| Compound | Symmetry | Functional | Result | experimental value |
|---|---|---|---|---|
| MgPd6Tl | I4mm | DFT-r2SCAN | ρ 11.34 g cm⁻³; energy relative to competing phases 8 meV/atom; cohesive energy per atom 3.90 eV/atom; total density of states (TDOS) at E_F 0.81 per eV per atom | - |
| AuTaO4 | P-1 | r2SCAN+U | ρ 9.33 g cm⁻³; energy relative to competing phases 101 meV/atom | - |
| RuB | P-6m2 | DFT-r2SCAN | ρ 9.24 g cm⁻³; energy relative to competing phases -58 meV/atom; cohesive energy per atom 6.60 eV/atom; total density of states (TDOS) at E_F 0.25 per eV per atom | - |
| Zr2TiO6 | P4_2/mnm | DFT-r2SCAN | ρ 5.01 g cm⁻³; energy relative to competing phases 66 meV/atom; cohesive energy per atom 7.22 eV/atom | - |
| AuIn | P6_3/mmc | DFT-r2SCAN | ρ 11.59 g cm⁻³; energy relative to competing phases -20 meV/atom; cohesive energy per atom 3.19 eV/atom; total density of states (TDOS) at E_F 0.41 per eV per atom | - |
| RaCaDy4O8 | Pmc2_1 | PBE0 | ρ 8.23 g cm⁻³; energy relative to competing phases 56 meV/atom | - |
| LiTbO2 | Pnma | DFT-r2SCAN | ρ 6.53 g cm⁻³; energy relative to competing phases -5 meV/atom | - |
| EuGd3S4 | Pmmm | DFT-r2SCAN | ρ 6.95 g cm⁻³; energy relative to competing phases 8 meV/atom; cohesive energy per atom 5.57 eV/atom; total density of states (TDOS) at E_F 0.45 per eV per atom | - |
| Lu2Zr2O7 | C2/m | DFT-r2SCAN | ρ 6.17 g cm⁻³; energy relative to competing phases 133 meV/atom; cohesive energy per atom 7.31 eV/atom | - |
| LiOH·H2O | C2/m | DFT-r2SCAN | ρ 1.55 g cm⁻³; cohesive energy per atom 3.74 eV/atom | density = 1.51 g/cm³ (293 K) |
| NaI3O8 | P-4 | DFT-r2SCAN | ρ 4.61 g cm⁻³; energy relative to competing phases -16 meV/atom; cohesive energy per atom 2.84 eV/atom | - |
| ZnGa4As4S | R3m | r2SCAN+rVV10 | ρ 5.11 g cm⁻³; energy relative to competing phases 24 meV/atom; cohesive energy per atom 3.44 eV/atom | - |